DFT results

- a CuInP2S6-type monolayer of CuAlP2S6, uniform polarization reversal at fixed lattice: r2SCAN meta-GGA (remark: not checked against measurements) E_b for polarization reversal 213.83 meV per 10-atom cell